First-principles data

| Compound | Space group | System | Functional | Result |
|---|---|---|---|---|
| elpasolite Br6Cs2NaY | Fm-3m, No. 225 | (001) plane strained biaxially by +1.6%, remaining dimensions unchanged | PBEsol | mean nearest-neighbour distance 3.020 angstrom; distance from cesium to the closest atom in its first coordination shell 4.000 angstrom; maximum distance from Cs to its first-shell neighbors 4.031 angstrom |
| Ag2Ir5 | I4/mmm, No. 139 | keeping the Ag2Cu5 lattice | r2SCAN | mean nearest-neighbour distance 2.571 angstrom; average Ir-site bond length (first coordination sphere) 2.693 angstrom |
| PtS6TiV | Cm, No. 8 | keeping the TiVPtSe6 lattice | r2SCAN+D3(BJ) | mean nearest-neighbour distance 2.387 angstrom; mean distance between the sulfur site and the 3 closest atoms 2.429 angstrom |
| CoFe2NiTi | P4mm, No. 99 | keeping the MnFe2CoNi lattice | PBEsol | mean nearest-neighbour distance 2.395 angstrom; mean distance between the titanium site and the 12 closest atoms 2.647 angstrom |
| Kr | P63/mmc | +2% uniaxial strain along [1-100], other dimensions held | HSE06+D3 | mean nearest-neighbour distance 4.288 angstrom; distance from krypton to the closest atom in its first coordination shell 4.288 angstrom; maximum distance from Kr to its first-shell neighbors 4.353 angstrom |
| CdPd5Sb | P4/mmm, No. 123 | keeping the Pd5InSb lattice | r2SCAN | mean nearest-neighbour distance 2.693 angstrom; mean distance between the cadmium site and the 12 closest atoms 2.857 angstrom |
| C2P2Ti3V | P-3m1, No. 164 | +3.6% [0001] uniaxial strain, lateral dimensions fixed | r2SCAN | mean nearest-neighbour distance 2.243 angstrom; distance from vanadium to the closest atom in its first coordination shell 2.129 angstrom; maximum distance from V to its first-shell neighbors 2.129 angstrom |
| In5Ga3As5Sb3 | R3m | +2.4% biaxial strain in the (0001) plane, other dimensions held | r2SCAN | mean nearest-neighbour distance 2.649 angstrom; distance from arsenic to the closest atom in its first coordination shell 2.477 angstrom; maximum distance from As to its first-shell neighbors 2.701 angstrom |
| CoGa5Y | P4/mmm, No. 123 | (001) plane strained biaxially by +2.25%, remaining dimensions unchanged | r2SCAN | mean nearest-neighbour distance 2.634 angstrom; distance from yttrium to the closest atom in its first coordination shell 3.006 angstrom; maximum distance from Y to its first-shell neighbors 3.025 angstrom |
| AsCe2Cl2I | P4mm, No. 99 | +3% [001] uniaxial strain, lateral dimensions fixed | PBEsol | mean nearest-neighbour distance 3.010 angstrom; distance from chlorine to the closest atom in its first coordination shell 2.917 angstrom; maximum distance from Cl to its first-shell neighbors 3.072 angstrom |
| Bi2Se3 | P31c, No. 159 | (10-10) plane strained biaxially by +2%, remaining dimensions unchanged | r2SCAN | mean nearest-neighbour distance 2.703 angstrom; distance from selenium to the closest atom in its first coordination shell 2.676 angstrom; maximum distance from Se to its first-shell neighbors 3.111 angstrom |
| O4PbSr2 | I4/mmm, No. 139 | keeping the Sr2SnO4 lattice | HSE06 | mean nearest-neighbour distance 2.143 angstrom; mean distance between the lead site and the 6 closest atoms 2.065 angstrom |